First-principles data

## NC–Si–Si–F dimer with O inserted into the dimer bond
DFT-PBE results
E_strain + E_steric: 0.35 eV per dimer